Calculated properties

[RPBE] diffusion of the pair of substitutional B and a vacancy on Si sites along the (211) twin boundary in C11b MoSi2 (remark: not checked against measurements): segregation energy from the same defect in bulk MoSi2 (negative if bound) = -1.76 eV